Mo3 Nb2 Ta1 in Amm2, orthorhombic by optB88-vdW (remark: doubtful: it includes the strain energy of another functional's geometry) => formation energy -0.10 eV/atom
Ba2 Bi1 O6 Sn1 in Fm-3m, cubic, point defect As<sub>Sn</sub>, site fraction 1/4 by HSE06 hybrid DFT (remark: doubtful) => substitution energy 0.49 eV
Ni8 Ti1 in I4/mmm, tetragonal by GGA-PBEsol => density of states within about 0.2 eV of the Fermi level 1.204 states/eV per atom, spin polarisation near the Fermi level -45.06 %, largest spin moment on one atom 0.314 μB
Al2SnO5 in Cmcm, Ga substituting for Sn, 1 in 6 by r²SCAN+rVV10 => net spin moment of the cell 1 μB, largest spin moment on one atom 0.229 μB
Ti4MoAl3 in Cm, neutral Ti-on-Al antisite (next to 3 Al, 2 Mo and 7 Ti), 32-atom cell, from the pure elements by r²SCAN+D3(BJ)-ATM => formation energy 0.76 eV
ordered In<sub>1.5</sub>Ga<sub>0.5</sub>AlN<sub>2</sub>P in C2, monoclinic by HSE06 hybrid DFT (remark: doubtful: it includes the strain energy of another functional's geometry) => energy of mixing from Ga2AlN2P and In2AlN2P in the Imm2 structure 11.74 meV/atom
O7 Sn2 Zn3 in Cmc2<sub>1</sub>, orthorhombic, point defect Cd<sub>Zn</sub> (site 2 of 2), site fraction 1/12 by HSE06 hybrid DFT => computed widest gap near the Fermi level 2.922 eV, computed gap between filled and empty levels 2.922 eV
YLu2TaO7 in Cmcm, neutral Y vacancy, 44-atom cell by DD-RSH-CAM => computed widest gap near the Fermi level 2.837 eV, computed gap between filled and empty levels 0.000 eV, net spin moment of the cell 3 μB, largest spin moment on one atom 0.859 μB
MgCd3Ir4Rh4Al4 in P-43m by PET-OMat-S (machine-learned potential) => bulk modulus 180 GPa
Er1 Os2 Si2 in I4/mmm, tetragonal by r2SCAN meta-GGA => density of states within about 0.2 eV of the Fermi level 1.044 states/eV per atom, spin polarisation near the Fermi level -49.48 %, largest spin moment on one atom 2.865 μB; vs experiment: ordered moment = 8.24 μB (for Er)
RbAlO<sub>2</sub> (rubidium aluminate) in I-42d, tetragonal, (1 1 0) surface plane, film thickness 15.8 Å by GGA-PBEsol => surface energy 1.19 J/m2
Co2GaGe2 in P-3m1, (0001) surface, 14.1 Å film by rMS-RPBEl => density of states within about 0.2 eV of the Fermi level 0.402 states/eV per atom